DFT results

Compound  Symmetry  Case  Functional  Result
tetragonal CdCrO4  I4_1/amd  -  RPBE  conduction-band effective mass 4.59 m0
monoclinic AuScCl4  C2/m  at 1.5 GPa  DFT (PBE)  calculated bandgap energy 0.9 eV